{"formula": "hafnium ruthenium nitride (HfRuN)", "sg": "P4/nmm, tetragonal", "xc": "PET-MAD-S 1.6 (machine-learned potential)", "atomic volume [A^3/atom]": 12.5}
{"formula": "Nb2Ta2GeSi", "sg": "P4mm", "xc": "BEEF-vdW", "atomic volume [A^3/atom]": 17.2}
{"formula": "Ti5Nb intermetallic", "sg": "P6/mmm, hexagonal", "xc": "LDA", "atomic volume [A^3/atom]": 16.1}
{"formula": "CrAg8", "sg": "I4/mmm", "xc": "r2SCAN", "atomic volume [A^3/atom]": 17.2}